Computed values

r2SCAN+SOC run on PdGaF6(010) surface (P-1, triclinic), t_film = 11.2 Å finished: density of states within about 0.2 eV of the Fermi level = 0.471 states/eV per atom
LDA run on TiRu3P2 (Pmc2_1, orthorhombic), neutral ruthenium antisite on the phosphorus site (Ru_P) (next to 8 Ru and 1 Ti), cell size N_atoms = 24 finished: density of states within about 0.4 eV of the Fermi level = 0.567 states/eV per atom
LDA run on TiCu2Al(10-10) surface (P6_3/mmc, hexagonal), t_film = 10.6 Å (remark: doubtful: it includes the strain energy of another functional's geometry) finished: surface energy = 2.6 J/m2
HSE run on monoclinic TbHO2(010) surface, t_film = 7.3 Å finished: calculated band gap = 3.5 eV
LDA run on RuIr3Co2 (P-1, triclinic) (remark: not the ground state) finished: net magnetic moment = 0.1 μB/atom
rVV10 run on MoO3-II (P2_1/m, monoclinic), bismuth dopant on a molybdenum site (Bi_Mo), doped with 12.5% bismuth finished: net spin moment of the cell = 1 μB
GGA-PBEsol run on Pb2AsI (R3m), neutral H interstitial, 28-atom cell finished: density of states within about 0.4 eV of the Fermi level = 0.175 states/eV per atom
LDA run on YNi3Zn2 (Cmmm, orthorhombic) finished: density of states within about 0.4 eV of the Fermi level = 0.628 states/eV per atom
SCAN+rVV10 run on FeAl2 (P4/mmm, tetragonal), ruthenium dopant on an iron site (Ru_Fe), 1 in every 8 substituted finished: density of states within about 0.4 eV of the Fermi level = 0.387 states/eV per atom, spin polarisation near the Fermi level = -7.49 %, net spin moment of the cell = 8.78 μB, largest spin moment on one atom = 1.746 μB
vdW-DF3-opt2 run on Cu2C3S3 (P-1, triclinic), silicon dopant on a carbon site (Si_C) (site 3 of 3), doped with 8.33% silicon finished: density of states within about 0.4 eV of the Fermi level = 0.229 states/eV per atom
PET-OMat-S (machine-learned potential) run on hcp Mg (P63/mmc), neutral H interstitial, 36-atom cell, from the pure elements finished: formation energy = 0.2 eV
PET-OMAD-S (machine-learned potential) run on ScZrPtPd (F-43m, cubic) finished: longitudinal speed of sound in a polycrystal = 4.170 km/s, transverse speed of sound in a polycrystal = 1.583 km/s, elastic Debye temperature = 204.9 K
GGA-PBEsol run on Ti2Pd2GaBi (I-42d, tetragonal) finished: lowest optical phonon at the zone centre (negative if imaginary) = 78.21 cm⁻¹
r2SCAN+D3(BJ) run on TiPt4S3Se7 (P3m1, trigonal), arsenic dopant on a sulfur site (As_S) (site 1 of 3), 1 in every 9 substituted finished: substitution energy = 0.5 eV
GGA-PBEsol run on Hf3Cu4Si2 (P-62m, hexagonal), neutral copper-site vacancy (V_Cu) (9-fold site), 27-atom simulation cell, with respect to the elemental phases finished: formation energy = 1.0 eV
GGA-PBEsol run on Fe8Si (I4/mmm), (110) surface, 10.3 Å film finished: mean distance to the nearest neighbour = 2.427 Å, distance between the film's outermost nuclei = 9.338 Å, shortest distance between two atoms = 2.421 Å
GGA-PBEsol run on BaRuSbO6 (P312, trigonal), neutral interstitial hydrogen atom (H_i), cell size N_atoms = 27 finished: density of states within about 0.4 eV of the Fermi level = 0.221 states/eV per atom, spin polarisation near the Fermi level = -36.09 %, net spin moment of the cell = 7.999 μB, largest spin moment on one atom = 1.798 μB
rVV10 run on ZrSnS2Te2 (P3m1, trigonal), indium dopant on a tin site (In_Sn) (next to 6 S), 1 in every 8 substituted finished: density of states within about 0.4 eV of the Fermi level = 0.401 states/eV per atom
GGA-PBEsol run on TaCo2Ni (P4/mmm, tetragonal), neutral cobalt antisite on the nickel site (Co_Ni), 32-atom simulation cell, with respect to the elemental phases finished: formation energy = 0.2 eV
PBEsol+DMFT run on MnFe4(001) surface (I4/mmm, tetragonal), t_film = 21.0 Å finished: largest lasting moment of a d shell in the paramagnet = 2.618 μB, largest instantaneous moment of a d shell = 2.820 μB
r²SCAN run on In2MnZnF6 (Fm-3m, cubic), cadmium dopant on a zinc site (Cd_Zn), 1 in every 4 substituted finished: net spin moment of the cell = 20 μB, largest spin moment on one atom = 4.418 μB
HSE run on SrLa5In4(110) surface (P4/mmm, tetragonal), t_film = 8.3 Å finished: density of states within about 0.2 eV of the Fermi level = 0.978 states/eV per atom
rVV10 run on Nb2W2S3Se5 (Pm, monoclinic), neutral tungsten-site vacancy (V_W) (next to 2 S and 4 Se), 24-atom simulation cell, with respect to the elemental phases finished: formation energy = 3.5 eV
r²SCAN run on Cu2GeSe3(100) surface (Cmc2_1, orthorhombic), t_film = 17.5 Å finished: calculated smallest direct gap = 0.452 eV; vs experiment: bulk Cu2GeSe3 (Imm2): band gap 0.8 eV (thermal gap)
r²SCAN run on IrAsTe (Pmn21), (100) surface, 17.7 Å film finished: surface energy = 1.4 J/m2
DD-RSH-CAM run on Mg3Zn5Se4Te4 (Pm, monoclinic) finished: calculated widest gap near the Fermi level = 2.497 eV, calculated gap between filled and empty levels = 2.497 eV
HSE run on NiFe (I41/amd), (001) surface, 12.4 Å film (remark: doubtful) finished: density of states within about 0.2 eV of the Fermi level = 0.204 states/eV per atom, spin polarisation near the Fermi level = -7.90 %
r²SCAN run on WSTe (F-43m) finished: lattice constant a = 10.29 Å, density = 8.385 g/cm³, mean distance to the nearest neighbour = 2.529 Å, shortest distance between two atoms = 2.368 Å
GGA-PBEsol run on CeAgGe(11-20) surface (P6_3mc, hexagonal), t_film = 6.7 Å finished: net magnetic moment = 0.3 μB/atom
HSE run on Fr2Zn2Te3(010) surface (C2/m, monoclinic), t_film = 11.2 Å (remark: doubtful: the cell's symmetry or starting geometry may have kept it from a lower structure) finished: surface energy = 0.1 J/m2
r²SCAN run on Sc2FeCo3 (P63/mmc) (remark: doubtful; without LO-TO splitting) finished: highest zone-center phonon frequency = 302 cm-1
r2SCAN+D4 run on Al2PAs(11-20) surface (R-3m, rhombohedral), t_film = 5.4 Å finished: work function = 4.6 eV